Q: What does r²SCAN on r²SCAN+rVV10 geometries give for a surface Ta atom (bonded to 10 Ta, and to 2 N of the adsorbate; 0.1 Å below the adsorbate-free surface's top heavy atom; one of 2 alike) beside reacted N2O (split into N2 (on Ta) and O (on Ta)) on bare Ta(110) surface (coverage 0.81 per nm²) (remark: other products may be lower)?
A: The Bader charge of Ta (ground state) is 0.50 e and the Bader charge of Ta (with the core hole, counting its charge) is -0.18 e.